NbSeS (space group R3m), 1 + 1 superlattice by r2SCAN+D3(BJ) → bulk modulus 51 GPa
YZrCo2Al (space group Imm2) by PET-OMat-S (machine-learned potential) → bulk modulus 114 GPa